{"formula": "clean CoSi2(111) surface with Si–Co–Si trilayer termination", "case": "O atom (bonded to N, and to Si of the surface) of intact adsorbed NO, surface coverage 0.91 nm⁻²", "xc": "r2SCAN+rVV10", "bond length O-N [Å]": 1.43, "bond length O-Si (to the surface) [Å]": 1.75, "height above the adsorbate-free surface's top heavy atom [Å]": 1.3}
{"formula": "In-Ga-Zn oxide (amorphous, 3:1:1 metal atomic ratio)", "case": "In atom (bonded to 6 O at 2.06 to 2.51 Å), non-defective cell, melt-quench realization 2", "xc": "HSE06 on r2SCAN geometries", "remark": "such values missed their lab check, which had only other elements; a learned potential made the glass", "quadrupole coupling C_Q of ¹¹⁵In [MHz]": -305}
{"formula": "yttrium aluminum garnet (Y3Al5O12)", "case": "point defect Na_{Al}, Wyckoff 16a site with 6 O neighbours, mean distance 1.92 Å, under the most favourable growth conditions, Δμ_Na = -2.21 eV and Δμ_Al = -6.85 eV relative to the elemental phases", "xc": "r2SCAN with HSE06 band edges + a polaron self-interaction correction", "remark": "a lower state may be missing; not checked against measurements", "formation energy with Fermi level at valence band top (charge -1) [eV]": 5.79}
{"formula": "hydroxylated monoclinic ZrO2 (-111) surface with a bridging OH density of 4.5 nm⁻²", "case": "reaction [C5H13O2Si]* + HfCl4 → Cl* + [C5H13O2Si]HfCl3* at a full inhibitor layer of trimethoxy(propyl)silane (bound by Si(nPr)(OMe)3 + H* → SiC5H13O2* + CH4O; 2.3 per nm²), less one molecule per cell,, in-plane cell area 1.33 nm²", "xc": "HSE06-D3(BJ)//r2SCAN+rVV10", "remark": "not checked against measurements; other bonds change too", "reaction energy (from the separated reactants to the adsorbed products) [eV]": -1.35}
{"formula": "reaction Al(Me-amd)Cl* → AlCl* + Me-amd* on Al-terminated RuAl(100)", "case": "Me-amd: N,N'-dimethylacetamidinate", "xc": "optB88-vdW//rev-vdW-DF2", "remark": "this method puts whole depositions too far uphill", "reaction energy (each species adsorbed separately) [eV]": 0.25}
{"formula": "an O vacancy with added F near the interface of amorphous SiO2 on amorphous InGaZnO4 (model 2)", "case": "1.3 Å into the amorphous InGaZnO4 from interface 2", "xc": "DFT-r2SCAN", "remark": "one site in one model; a lower structure may be missing; not checked against measurements", "binding energy (positive if bound) relative to a free F atom (Fermi level at the VBM of amorphous InGaZnO4) [eV]": 3.81, "binding energy (positive if bound) relative to a free F atom (Fermi level at mid-gap of amorphous InGaZnO4) [eV]": 4.57, "binding energy (positive if bound) relative to a free F atom (Fermi level at the CBM of amorphous InGaZnO4) [eV]": 5.32}
{"formula": "gaseous GaH2I", "case": "name: dihydridoiodogallium", "xc": "PBE0-D3(BJ)//ωB97X-D3(BJ)", "vertical ionization energy [eV]": 9.50}
{"formula": "dicobalt hexacarbonyl tert-butylacetylene adsorbed on bare C54-TiSi2(001)", "case": "molecular adsorption, coverage 0.64 nm⁻²", "xc": "r2SCAN+rVV10", "remark": "partly dissociated, with a bond stretched by over 18%; the thin slab distorts; the surface is metastable, as it has a lower form", "shortest bond from adsorbate Co to surface Si [Å]": 2.35, "shortest bond from adsorbate C to surface Ti [Å]": 2.04, "shortest bond from adsorbate C to surface Si [Å]": 1.91, "shortest bond from adsorbate H to surface Ti [Å]": 2.07, "shortest bond from adsorbate O to surface Ti [Å]": 1.91, "largest change in Co-Co bond length on adsorption [Å]": 0.744}
{"formula": "C2H5* + O* → C2H4* + OH* on W(110)", "xc": "harmonic transition-state theory on optB88-vdW//rev-vdW-DF2", "remark": "the same calculation in rev-vdW-DF2 missed its lab check on barriers", "log10 of the forward rate constant in s⁻¹ (200 °C, per site at unit coverages)": 0.1, "log10 of the forward rate constant in s⁻¹ (300 °C, per site at unit coverages)": 2.3, "log10 of the forward rate constant in s⁻¹ (400 °C, per site at unit coverages)": 3.9, "log10 of the backward rate constant in s⁻¹ (300 °C, per site at unit coverages)": 8.2}
{"formula": "gas-phase reaction SnMe3(hmds) → SnMe3 + hmds", "case": "hmds: bis(trimethylsilyl)amido", "xc": "r2SCAN-D4//PBE0-D3(BJ)", "remark": "not checked against measurements", "bond dissociation enthalpy at 298 K [kJ/mol]": 317.4}
{"formula": "rutile TiO2", "sg": "P42/mnm", "case": "Bi on Ti's site", "xc": "DFT-r2SCAN", "Bader charge of the Bi atom (defect charge +1) [e]": 2.74, "Bader charge of the Bi atom (defect charge -1) [e]": 2.12}
{"formula": "TiSnSb", "sg": "Fddd, No. 70", "case": "r²SCAN geometry, a < b < c setting", "xc": "r2SCAN + Boltzmann transport with a constant relaxation time", "remark": "this method missed its lab check on Hall coefficients for a constant mean free path; the mean Hall coefficient's sign depends on the scattering that is assumed", "ordinary weak-field Hall coefficient at 295 K (negative if electron-like) (field along a) [×10⁻¹⁰ m³/C]": -0.820, "ordinary weak-field Hall coefficient at 295 K (negative if electron-like) (field along b) [×10⁻¹⁰ m³/C]": -8.45, "ordinary weak-field Hall coefficient at 295 K (negative if electron-like) (field along c) [×10⁻¹⁰ m³/C]": -3.06, "ordinary weak-field Hall coefficient at 295 K (negative if electron-like) (averaged over directions) [×10⁻¹⁰ m³/C]": -4.11}
{"formula": "gas-phase reaction AlH2(NH2) → AlH + NH3", "xc": "PBE0-D3(BJ)", "magnitude of the transition state's imaginary frequency [cm-1]": 1474, "Al-H distance in the transition state (breaking bond) [Å]": 1.704, "Al-N distance in the transition state (breaking bond) [Å]": 1.904, "N-H distance in the transition state (forming bond) [Å]": 1.447}
{"formula": "inward diffusion of C at the Pd(111) surface", "case": "1.7 C atoms/nm², from its most stable site up to 2.15 Å deep to that 2.15 to 4.3 Å deep", "xc": "BEEF-vdW on rescaled rev-vdW-DF2 geometries", "overall barrier (without zero-point energy) [eV]": 1.50}
{"formula": "reaction MoO2F2(g) + SiH(CH3)3(g) → Mo(s) + SiF2(g) + 2 CO(g) + 7/2 H2(g) + CH3(g)", "xc": "RPBE//rev-vdW-DF2", "remark": "this method missed its lab check, putting depositions too far uphill", "electronic reaction energy [eV]": 6.66, "reaction free energy with each gas at 1 bar (200 °C) [eV]": 2.37, "reaction free energy with each gas at 1 bar (300 °C) [eV]": 1.64, "reaction free energy with each gas at 1 bar (400 °C) [eV]": 0.91}
{"formula": "wurtzite GaN with Zn on 8.33% of the cation sites and Ta on 4.17% of the cation sites", "case": "stress-free, one quasi-random Ga42Zn4Ta2N48 cell, lowest unconstrained path found for polarization reversal in 48 formula units", "xc": "DFT (LDA)", "remark": "not checked against measurements", "switching barrier [meV per formula unit]": 114.9}
{"formula": "clean (111) surface of aluminum", "case": "Mo atom (in C5MoO5; bonded to 5 C, and to 3 Al of the surface) of the adsorbed product of the step Mo(CO)6 → Mo(CO)5* + CO*, surface coverage 0.91 nm⁻²", "xc": "RPBE ΔSCF on r2SCAN+rVV10 geometries", "remark": "its lab check passed, but had no case like this; its calibration, in a metal, may not carry over; the product may have lower forms; less sure for a transition metal in a compound", "core-level Mo 3d5/2 binding energy (from the Fermi level, calibrated to one measured line) [eV]": 228.40}
{"formula": "(Gd, Ta) co-doped monoclinic ZrO2 (P21/c) with 12.5% Gd and 12.5% Ta on the cation sites", "case": "zero pressure, one Zr24Gd4Ta4O64 SQS", "xc": "DFT-r2SCAN", "remark": "not checked against measurements", "mean optical permittivity": 4.87}
{"formula": "electron-induced heterolytic cleavage CHBr → CBr⁺ + H⁻ in the gas phase", "xc": "ωB97M-V//ωB97X-D3(BJ)", "remark": "not checked against measurements; a ground state's spin is unsure", "thermochemical threshold energy at 0 K [eV]": 11.37}
{"formula": "an isolated pair of neutral S and In atoms", "case": "lowest electronic state found, classical scattering by the repulsive part of the potential, by centre-of-mass energy", "xc": "scalar-relativistic CCSD(T)", "remark": "not checked against measurements", "momentum-transfer cross section (at 100 eV) [Å²]": 4.00, "momentum-transfer cross section (at 300 eV) [Å²]": 2.43, "momentum-transfer cross section (at 1000 eV) [Å²]": 1.29}
{"formula": "gas-phase dissociative electron attachment e⁻ + GeH2(NHMe2) → GeH(NHMe2) + H⁻", "xc": "r2SCAN-D4//ωB97X-D3(BJ)", "remark": "not checked against measurements", "thermochemical threshold energy at 0 K [eV]": 2.28}
{"formula": "zinc-blende GaAs", "sg": "F-43m", "case": "Cu on Ga's site next to interstitial H, in its lowest form at each charge", "xc": "DFT-HSE06", "change in formation energy at a hydrostatic volume change of -1.5% (charge -1, Fermi level at the valence band top) [meV]": 39, "change in formation energy at a hydrostatic volume change of +1.5% (charge -1, Fermi level at the valence band top) [meV]": -40, "change in formation energy at -2% biaxial strain in the (001) plane in the most favourable orientation (charge -1, Fermi level at the valence band top) [meV]": -39, "change in formation energy at +2% biaxial strain in the (001) plane in the most favourable orientation (charge -1, Fermi level at the valence band top) [meV]": -213, "change in formation energy at -1% strain under uniaxial stress along [110] in the most favourable orientation (charge -1, Fermi level at the valence band top) [meV]": -45, "change in formation energy at +1% strain under uniaxial stress along [110] in the most favourable orientation (charge -1, Fermi level at the valence band top) [meV]": -53}
{"formula": "TiN (100), bare", "case": "MoOCl4 adsorbed, in-plane cell area 1.16 nm²", "xc": "rev-vdW-DF2//r2SCAN+rVV10", "remark": "not checked against measurements; the adsorbed molecule has a nearly broken bond", "molecular adsorption energy (negative if bound) [eV]": -5.04}
{"formula": "gas-phase reaction MoCl5(OMe) → MoCl5 + OMe", "xc": "ωB97M(2)//PBE0-D3(BJ)", "remark": "not checked against measurements", "bond dissociation enthalpy at 298 K [kJ/mol]": 205.0}
{"formula": "In-Ga-Zn oxide (amorphous, 1:1:4 metal atomic ratio)", "case": "O atom (bonded to 3 In and 1 Zn; 3.19 Å from the defect) at an O vacancy holding one H (charge +1; as H on metal; the missing O was bonded to 1 In and 2 Zn; nearest metals Zn at 1.8 Å, In at 2.0 Å, Zn at 3.0 Å, Zn at 3.1 Å and Ga at 3.1 Å)", "xc": "DFT-r2SCAN", "remark": "such values missed their lab check; a learned potential made the glass", "quadrupole coupling C_Q of ¹⁷O [MHz]": 1.44, "field-gradient asymmetry η": 0.86}
{"formula": "Si-centred dangling bond with mixed Si₂O back-bonding near SiO2 on Si-strained Si0.75Ge0.25(001)", "case": "0.7 Å into the Si0.75Ge0.25 from interface 2, total charge 0, reaction: Si• + H2O → Si-OH + H", "xc": "r2SCAN + transition-state theory with a kT/h prefactor", "remark": "one path at one site in one model; the released atom ends up bonded, not free; not checked against measurements", "log10 of the zero-point-corrected reverse rate per second (at 125 °C)": -3.1, "log10 of the zero-point-corrected reverse rate per second (at 400 °C)": 3.7}
{"formula": "methylated a-SiO2 (SiOCH model) with 2.8 Si-CH3 and 1.4 OH per nm²", "case": "reaction O-H* + Mo(NtBu)2(NMe2)2 → O-Mo(NtBu)2(NMe2)* + HNMe2 (Mo(NtBu)2(NMe2)2 = bis(tert-butylimido)bis(dimethylamido)molybdenum), in-plane cell area 1.45 nm²", "xc": "ωB97M-V//r2SCAN+rVV10", "remark": "not checked against measurements; one patch of a glass that a learned potential made; the slab may have a lower form", "reaction energy (from the separated reactants to the adsorbed products) [eV]": -1.89, "reaction energy (from the separated reactants to the separated products) [eV]": -1.03, "desorption energy of the gaseous product [eV]": 0.86}
{"formula": "gaseous MeSO3H⁺", "case": "doublet, cation of: methanesulfonic acid", "xc": "ωB97X-D3(BJ)", "zero-point energy [eV]": 1.638}
{"formula": "substrate-free HfO2 film 8 cation layers thick, cut parallel to the (100) plane of the tetragonal P42/nmc crystal", "case": "H2O adsorbed on both surfaces at 1 per 37 Å² each, indexed to lattice parameters 3.6, 3.6 and 5.2 Å", "xc": "r2SCAN+rVV10", "remark": "not checked against measurements; it may have no barrier to the lower form; sensitive to the arrangement of H; only metastable", "mean bond length in cation layer 7 (counted from the face with the higher vacuum level) [Å]": 2.155, "mean bond length in cation layer 8 (counted from the face with the higher vacuum level) [Å]": 2.082}
{"formula": "amorphous Al2O3 with 7.2 OH per nm²", "case": "reaction InMe3 → InC2H6* + CH3* (InMe3 = trimethylindium), 1.11 nm² cell", "xc": "rev-vdW-DF2//r2SCAN+rVV10", "remark": "r2SCAN+rVV10 missed its lab check on barriers; includes a surface proton's move; one patch of a glass that a learned potential made; the slab has a lower form", "activation barrier (from the adsorbed state) [eV]": 0.33}
{"formula": "vacancy of S in free-standing monolayer WS2 (2H) under 2% biaxial compression", "xc": "dielectric-dependent range-separated hybrid r2SCAN", "remark": "such values missed their lab check", "transition level above valence band (0/-1) [eV]": 2.36, "transition level below conduction band (0/-1) [eV]": 0.76, "transition level relative to the vacuum level (0/-1) [eV]": -4.00}
{"formula": "InP (F-43m) with Se on 6.25% of the P sites (1.2×10²¹ cm⁻³)", "case": "periodic array of neutral dopants, at the undoped r2SCAN+rVV10 lattice, no spin-orbit coupling", "xc": "DFT-r2SCAN", "remark": "the same calculation in HSE06 missed its lab check; the sampled k-points may miss some valleys", "rise of the absorption edge (undoped host with as many electrons in jellium) [eV]": 1.107, "optical effective mass (undoped host with as many electrons in jellium) [m_e]": 0.300, "unscreened plasma energy (undoped host with as many electrons in jellium) [eV]": 2.37}